Calculated properties

Within PBEsol on HSE06 geometries, Sn on Hf's site next to W on Hf's site in monoclinic HfO2 in P21/c (charge 0, spin 1, about C1 symmetry, nucleus: Hf with 7 O at 2.05 to 2.25 Å, 3.42 Å from the atom with the most spin) (remark: hardly checked against measurements for such a metal; the isotropic part lacks core polarization) is found to have an isotropic component of the ¹⁷⁷Hf hyperfine tensor of 9.64 MHz and a ¹⁷⁷Hf dipolar HFC A_dip (A∥ = A_iso + 2A_dip) of 0.33 MHz.

The La_Hf–C_O complex in ordered Hf0.5Zr0.5O2 in Pc (polar orthorhombic phase, Hf and Zr in alternate (001) planes, charge 0, spin 1/2, on the O site with 2 Hf and 2 Zr at a mean 2.19 Å, about C1 symmetry, nucleus: Hf with 6 O at 2.00 to 2.30 Å and 1 C at 2.17 Å, 2.17 Å from the atom with the most spin) was studied in PBEsol on HSE06 geometries (remark: this charge is never the stable one; the isotropic part lacks core polarization), where its isotropic component of the ¹⁷⁷Hf hyperfine tensor equals 2.79 MHz and its ¹⁷⁷Hf dipolar HFC A_dip (A∥ = A_iso + 2A_dip) equals 1.93 MHz.

Ni on Hf's site in HfSiO4 in I41/amd (charge 0, spin 1, about C1 symmetry, nucleus: Hf with 8 O at 2.08 to 2.29 Å, 3.28 Å from the atom with the most spin) was studied in PBEsol on HSE06 geometries (remark: hardly checked against measurements for such a metal; the isotropic part lacks core polarization), where its isotropic component of the ¹⁷⁷Hf hyperfine tensor equals -2.10 MHz and its ¹⁷⁷Hf dipolar HFC A_dip (A∥ = A_iso + 2A_dip) equals 0.10 MHz.